orthorhombic Pb2CdAs2 in Cmc2_1, No. 36, (100) surface plane, slab thickness = 9.0 Å
functional: PBE
electron affinity: 3.94 eV

monoclinic ordered Hf0.5Zr0.5S2 in P2/m, No. 10, freestanding sheet, 2L
functional: PBEsol
electron affinity: 5.41 eV

monoclinic ordered Si1.5Ge0.5C in Cc, No. 9, (010) surface plane, slab thickness = 10.1 Å
functional: PBE+D3
electron affinity: 4.70 eV

monoclinic ordered GeS0.25Se0.25Te0.5 in Cm, No. 8, (010) surface plane, slab thickness = 4.0 Å
functional: PBE
electron affinity: 3.86 eV

elpasolite dipotassium sodium hexafluoroaluminate, (110) surface plane, slab thickness = 11.5 Å
functional: r²SCAN+D3(BJ)-ATM
electron affinity: 1.45 eV

tetragonal Al2GaAs3 in I-4m2, No. 119, (100) surface plane, slab thickness = 10.0 Å
functional: PBE
electron affinity: 4.37 eV

MgZnO2 in P3m1, (11-20) surface, 4.9 Å film
functional: PBE+D3(BJ)
electron affinity: 3.41 eV

Cd5S4Se in R3m, (11-20) surface, 4.2 Å film
functional: AM05
electron affinity: 3.43 eV